First-principles data

PBE run on Hf₂ZrSnTi₄O₁₆ (space group C2) finished: mean distance from Zr to its 8 nearest neighbours = 2.224 Å, mean distance from Sn to its 8 nearest neighbours = 2.227 Å